Computed values

Compound & Symmetry & Case & Method & Remark & Result \\
\hline
orthorhombic Sc$_{8}$P$_{4}$Se$_{3}$S & Fmm2, orthorhombic & - & GGA-PBEsol & - & volume 18.6 Å³/atom \\
Hf2PdS6 & P-1 & - & GGA-PBEsol & - & volume 20.2 Å³/atom \\
hexagonal AuRhO$_{2}$ & P6$_{3}$/mmc, hexagonal & neutral Au interstitial, 32 atoms per supercell, pure elements as reference & r2SCAN+D3(BJ) & - & E$_{form}$ 6.21 eV \\
monoclinic Pd$_{5}$Sn$_{2}$ & C2/c, monoclinic & In atom occupying a Sn lattice site, sublattice concentration 1/8 & r2SCAN+SOC & doubtful: it includes the strain energy of another functional's geometry & energy of substitution -0.02 eV \\
monoclinic SnBiSbTe$_{4}$ & P2/m, monoclinic & 2D sheet, 2-layer stack & SG4 & - & electron band mass 0.09 m₀ \\
tetragonal Si$_{4}$C & I4$_{1}$/amd, tetragonal & As atom occupying a Si lattice site (next to 2 C), sublattice concentration 1/40 & MACE-MPA-0 (machine-learned potential) & - & energy of substitution 0.99 eV \\
monoclinic LaNi$_{4}$Zn$_{8}$ & C2/m, monoclinic & - & HSE & - & D(E) averaged from about 0.4 eV below to about 0.4 eV above E$_{F}$ 0.433 states/eV per atom \\
Mg3MoN4 & C2/m & (100) surface, 9.0 Å film & GGA-PBEsol & - & IP 4.87 eV \\
orthorhombic ZrAg$_{4}$ & Immm, orthorhombic & (001) slab, slab thickness = 7.3 Å & HSE & - & D(E) averaged from about 0.2 eV below to about 0.2 eV above E$_{F}$ 0.394 states/eV per atom \\
tetragonal TaMo$_{3}$ & P4/mmm, tetragonal & W atom occupying a Mo lattice site (site 1 of 4), sublattice concentration 1/24 & r²SCAN & - & energy of substitution 0.20 eV \\
tetragonal Ca$_{4}$PtAu & P4/mmm, tetragonal & (101) slab, slab thickness = 16.2 Å & HISS & - & D(E) averaged from about 0.2 eV below to about 0.2 eV above E$_{F}$ 0.355 states/eV per atom \\
L12 ScIr$_{3}$ & Pm$\bar{3}$m, cubic & Nb atom occupying a Sc lattice site, sublattice concentration 1/8 & SOGGA11 & - & D(E) averaged from about 0.4 eV below to about 0.4 eV above E$_{F}$ 0.880 states/eV per atom \\
monoclinic RbSnCl$_{2}$I & P2$_{1}$/m, monoclinic & - & HSE12 & - & theoretical minimum vertical band gap 2.885 eV \\
cubic LiSr$_{2}$RuO$_{6}$ & Fm$\bar{3}$m, cubic & neutral Sr monovacancy, periodic cell with 40 atoms & LAK & - & D(E) averaged from about 0.4 eV below to about 0.4 eV above E$_{F}$ 0.401 states/eV per atom \\
orthorhombic HfSnGe$_{2}$O$_{8}$ & Imm2, orthorhombic & - & GGA-PBEsol & - & v$_{t}$ (polycrystal) 3.683 km/s; Debye temperature derived from elastic moduli 551.5 K \\
HfZr$_{2}$Rh$_{3}$ & - & slab cut parallel to the (001) plane, slab thickness of about 15 Å, indexed in the ordered cell, Rh atoms nearest the surface replaced with Ir & HSE & - & D(E) averaged from about 0.2 eV below to about 0.2 eV above E$_{F}$ 0.299 states/eV per atom \\
tetragonal K$_{2}$UO$_{4}$ & I4/mmm, tetragonal & (001) slab, slab thickness = 13.2 Å & r2SCAN+SOC & doubtful: it includes the strain energy of another functional's geometry & surface energy γ 0.23 J/m^2 \\
Ti2Nb3N5 & C2/m & (001) surface, 4.8 Å film & GGA-PBEsol & - & workfunction 3.50 eV \\
rhombohedral ScAu$_{4}$Zn$_{2}$Al & R$\bar{3}$m, rhombohedral & neutral antisite Al on the Sc sublattice, periodic cell with 32 atoms & GGA-PBEsol & - & D(E) averaged from about 0.4 eV below to about 0.4 eV above E$_{F}$ 0.335 states/eV per atom \\
monoclinic NbMo$_{5}$W & Pm, monoclinic & - & PET-MAD-S 1.6 (machine-learned potential) & - & enthalpy of formation -0.03 eV atom⁻¹ \\
tetragonal ordered LaP$_{0.2}$Sb$_{0.8}$ & I4/mmm, tetragonal & - & PET-MAD-S 1.6 (machine-learned potential) & without LO-TO splitting & ω$_{max}$(Γ) 236 1/cm \\
orthorhombic CaZnO$_{2}$ & Pnma, orthorhombic & (001) slab, slab thickness = 10.7 Å & HSE & - & average nearest-neighbor distance ⟨d$_{NN}$⟩ 2.002 angstrom; distance between the top and bottom atomic planes of the slab 9.941 angstrom; shortest nearest-neighbor distance 1.855 angstrom \\
SrAgAl2Si & Imm2 & - & GGA-PBEsol & - & lowest Γ-point phonon frequency excluding acoustic modes (imaginary reported as negative) 80.26 1/cm \\
thortveitite-type Mn2P2O7 & C2/m & Bi substituting for Mn, 1 in 8 & mBEEF & not the ground state; doubtful: it includes the strain energy of another functional's geometry & energy of substitution 3.92 eV \\